r²SCAN gives Co<sub>13</sub>Fe<sub>4</sub>Y<sub>2</sub> (R3m) a ρλ along the worst axis of 17.3 ×10⁻¹⁶ Ω m² and a transport spin polarization P<sub>t</sub> of 85 %. r²SCAN predicts that AuSr (P2<sub>1</sub>/m) has a ρλ along the worst axis of 41.4 ×10⁻¹⁶ Ω m². r2SCAN+rVV10 predicts that IrSe<sub>6</sub>Ta<sub>2</sub> (C2/m) has a ρλ along the worst axis of 960 ×10⁻¹⁶ Ω m². r²SCAN predicts that FeLaN<sub>3</sub> (P-1) has a ρλ along the worst axis of 861 ×10⁻¹⁶ Ω m². r²SCAN gives Co<sub>5</sub>Ti<sub>4</sub>Zr (P4/mmm) a ρλ along the worst axis of 24.0 ×10⁻¹⁶ Ω m² and a transport spin polarization P<sub>t</sub> of 54 %. r²SCAN gives Pd<sub>2</sub>W (Immm) a ρλ along the worst axis of 18.6 ×10⁻¹⁶ Ω m². r²SCAN gives GaLu (Cmcm) a ρλ along the worst axis of 24.3 ×10⁻¹⁶ Ω m² and a transport spin polarization P<sub>t</sub> of 31 %. r²SCAN predicts that Ag<sub>2</sub>Au<sub>10</sub>Ca (Fmmm) has a ρλ along the worst axis of 19.4 ×10⁻¹⁶ Ω m². r²SCAN predicts that Al<sub>9</sub>Ir<sub>2</sub> (P2<sub>1</sub>/c) has a ρλ along the worst axis of 41.7 ×10⁻¹⁶ Ω m². r²SCAN predicts that Ir<sub>5</sub>Pt (Cmmm) has a ρλ along the worst axis of 5.71 ×10⁻¹⁶ Ω m². r²SCAN predicts that MgPt<sub>2</sub>Zn<sub>5</sub> (Immm) has a ρλ along the worst axis of 17.4 ×10⁻¹⁶ Ω m². r²SCAN gives LaMgNiAl (Cmc21) a ρλ along the worst axis of 33.1 ×10⁻¹⁶ Ω m². r²SCAN predicts that Ga<sub>4</sub>IrLa<sub>2</sub>Rh<sub>3</sub> (P-4m2) has a ρλ along the worst axis of 31.7 ×10⁻¹⁶ Ω m². r²SCAN predicts that AlHf<sub>2</sub>Ru<sub>3</sub> (P4/mmm) has a ρλ along the worst axis of 14.4 ×10⁻¹⁶ Ω m². r2SCAN+rVV10 gives AuMnTe<sub>4</sub> (P2/m) a ρλ along the worst axis of 37.1 ×10⁻¹⁶ Ω m² and a transport spin polarization P<sub>t</sub> of 83 %. r²SCAN predicts that AsLa<sub>4</sub>N<sub>2</sub> (Cmcm) has a ρλ along the worst axis of 56.4 ×10⁻¹⁶ Ω m² and a transport spin polarization P<sub>t</sub> of -30 %. r²SCAN gives Zn<sub>3</sub>Zr<sub>2</sub> (Cmcm) a ρλ along the worst axis of 57.1 ×10⁻¹⁶ Ω m². r²SCAN gives AcCaRhZn (Amm2) a ρλ along the worst axis of 29.2 ×10⁻¹⁶ Ω m². r²SCAN gives Au<sub>2</sub>Ga<sub>2</sub>LaY (P-3m1) a ρλ along the worst axis of 21.2 ×10⁻¹⁶ Ω m². r²SCAN gives Ta2CuZn3 (P63/mmc) a ρλ along the worst axis of 14.2 ×10⁻¹⁶ Ω m² and a transport spin polarization P<sub>t</sub> of -4 %. r2SCAN+rVV10 predicts that IrLa<sub>4</sub>PS<sub>2</sub> (P2/m) has a ρλ along the worst axis of 33.6 ×10⁻¹⁶ Ω m². r²SCAN predicts that Mg<sub>5</sub>Si<sub>2</sub>Sn<sub>2</sub> (Cmce) has a ρλ along the worst axis of 430 ×10⁻¹⁶ Ω m². r²SCAN gives C<sub>7</sub>ScY<sub>12</sub> (R-3) a ρλ along the worst axis of 68.3 ×10⁻¹⁶ Ω m² and a transport spin polarization P<sub>t</sub> of -17 %. r²SCAN gives Al<sub>3</sub>Au<sub>2</sub>La (C2/m) a ρλ along the worst axis of 39.1 ×10⁻¹⁶ Ω m². r²SCAN gives As<sub>2</sub>C<sub>2</sub>Hf<sub>3</sub>Ta (P3m1) a ρλ along the worst axis of 27.5 ×10⁻¹⁶ Ω m². r²SCAN predicts that La3MgPd8 (R3m) has a ρλ along the worst axis of 39.3 ×10⁻¹⁶ Ω m². r²SCAN predicts that P<sub>2</sub>Pd<sub>4</sub>Sr (P4<sub>2</sub>/mnm) has a ρλ along the worst axis of 23.2 ×10⁻¹⁶ Ω m². r²SCAN gives Y4Ag3Au (P4/mmm) a ρλ along the worst axis of 15.0 ×10⁻¹⁶ Ω m². r²SCAN predicts that Al<sub>3</sub>Ba<sub>2</sub>SnZn<sub>4</sub> (P-4m2) has a ρλ along the worst axis of 30.7 ×10⁻¹⁶ Ω m². r²SCAN gives FeHf<sub>3</sub>Mn<sub>2</sub> (P4/mmm) a ρλ along the worst axis of 56.7 ×10⁻¹⁶ Ω m². r²SCAN gives Ti3MnRu2 (P4/mmm) a ρλ along the worst axis of 73.7 ×10⁻¹⁶ Ω m². r²SCAN gives Ce<sub>2</sub>GaRh<sub>2</sub> (C2/c) a ρλ along the worst axis of 27.9 ×10⁻¹⁶ Ω m² and a transport spin polarization P<sub>t</sub> of -48 %.